First-principles data

At the r2SCAN+rVV10 level, Cs2TeCl4F2 in I4/mmm, tetragonal shows a DOS effective mass m_d* of the conduction band of 3.5 m₀, an effective DOS N_c (T = 300 K) of 1.7e+20 cm^-3, a CB1–CB2 separation of 0.65 eV, an effective mass of a hole (m*_h) of 1.6 m₀, a hole density-of-states effective mass of 4.1 m₀ and a valence-band effective DOS at 300 K of 2.1e+20 cm^-3.
At the DFT-r2SCAN level, Na3Al(SO4)3 in R-3, rhombohedral shows a DOS effective mass m_d* of the conduction band of 0.53 m₀, an effective DOS N_c (T = 300 K) of 9.8e+18 cm^-3, a CB1–CB2 separation of 2.08 eV, an effective mass of a hole (m*_h) of 13 m₀, a hole density-of-states effective mass of 16 m₀ and a valence-band effective DOS at 300 K of 1.5e+21 cm^-3.